First-principles data

1. RuSi (space group Pm-3m), Si-site vacancy: RPBE + dilute-defect thermodynamics (remark: not checked against measurements; may not be converged with the cell's size) effective energy of formation of the defect at low temperature, stoichiometric crystal 0.62 eV
2. CaSi₂ (space group R-3m), substitutional Si (Si_Ca) in the off-centre configuration: RPBE + dilute-defect thermodynamics (remark: not checked against measurements) effective energy of formation of the defect at low temperature, stoichiometric crystal 1.61 eV